DFT results

AcLaTl2Se2S2 in P2/m, No. 10 by HSE12 => calculated direct band gap 2.933 eV
ScW in P4/nmm, No. 129, on the lattice of TiW by rSCAN => density of electronic states g(E) within roughly 0.2 eV on either side of the Fermi level 0.692 states/eV per atom, ⟨vF⟩ 4.190 10⁵ m/s
Rb2Mg2PSb in P4mm, No. 99 by GW (G0W0 from HSE06) => calculated E_gap 2.32 eV
chalcopyrite CuGaS2 in I-42d, -0.75% biaxial strain in the (001) plane by GW (G0W0 from HSE06) => calculated E_gap 2.14 eV; vs experiment: unstrained CuGaS2 (I-42d): band gap = 2.43 eV
AgCuCdGeS4 in I-4, No. 82 by DFT-PBEsol => single-crystal elastic constant C33 86.74 GPa, single-crystal elastic constant C44 31.54 GPa, highest Γ-point phonon frequency of the simulation cell 362.2 cm^-1, Poisson's ratio from the Hill-averaged bulk and shear moduli 0.358, longitudinal wave velocity of the polycrystalline aggregate 4.627 km/s, transverse acoustic velocity vT in polycrystalline form 2.176 km/s
Ta2Co in I4/mcm, No. 140, -2% biaxial strain in the (110) plane by PET-OMAD-S (machine-learned potential) => minimum optical phonon frequency ω_min at the Γ point (imaginary modes negative) 94.13 cm^-1
Si2SnGe in Cc, No. 9, +2% uniaxial strain along [001], other dimensions held by GFN1-xTB (tight binding) => minimum optical phonon frequency ω_min at the Γ point (imaginary modes negative) 50.17 cm^-1
TiB2 in I41/amd, No. 141 by MACE-MPA-0 (machine-learned potential) => E_f -1.03 eV/atom; vs experiment: TiB2 (hexagonal, P6/mmm): formation enthalpy = -324.1 kJ/mol
ferroelectric LiNbO3 by PBEsol+DMFT => largest paramagnetic-state d-shell local moment at long times 0.000 μB, largest unscreened (instantaneous) d-shell local moment 1.359 μB
CuNi2InSb in P3m1, No. 156 by r2SCAN+rVV10 => density of electronic states g(E) within roughly 0.2 eV on either side of the Fermi level 0.340 states/eV per atom
Mn2CoSn in F-43m, No. 216, -2% biaxial strain in the (111) plane by optB88-vdW => density of electronic states g(E) within roughly 0.2 eV on either side of the Fermi level 1.364 states/eV per atom, ⟨vF⟩ 2.043 10⁵ m/s
Ti2Cr in Cmcm, -1.2% uniaxial strain along [010] by PET-MAD-S 1.6 (machine-learned potential) (remark: without LO-TO splitting) => maximum zone-center phonon frequency (no LO-TO splitting) 274 cm^-1